First-principles data

[ωB97M-V//ωB97X-D3(BJ)] gaseous Rh(EtCp)(C2H4), name: (ethylcyclopentadienyl)(ethylene)rhodium (remark: not checked against measurements): ionization energy without geometry relaxation = 6.80 eV, adiabatic ionization potential = 6.43 eV, EA_v = 0.52 eV, electron affinity (adiabatic) = 1.00 eV, negative-ion vertical detachment energy = 1.43 eV
[ωB97M-V//ωB97X-D3(BJ)] gaseous Ge(NCO)4, name: tetrakis(isocyanato)germane (remark: not checked against measurements): ionization energy without geometry relaxation = 11.53 eV, adiabatic ionization potential = 10.91 eV, electron affinity (adiabatic) = 1.66 eV, negative-ion vertical detachment energy = 3.88 eV
[B2GP-PLYP-D3(BJ)//ωB97X-D3(BJ)] gaseous TaClBr4, name: tetrabromochlorotantalum (remark: not checked against measurements): ionization energy without geometry relaxation = 10.12 eV, adiabatic ionization potential with rearrangement of the cation = 9.30 eV, EA_v = 2.32 eV, electron affinity (adiabatic) = 2.60 eV, negative-ion vertical detachment energy = 2.76 eV
[r2SCAN-D4//ωB97X-D3(BJ)] gaseous Mg(OEt), name: ethoxomagnesium (remark: not checked against measurements): ionization energy without geometry relaxation = 7.48 eV, adiabatic ionization potential = 7.34 eV, EA_v = 1.00 eV, electron affinity (adiabatic) = 1.10 eV, negative-ion vertical detachment energy = 1.14 eV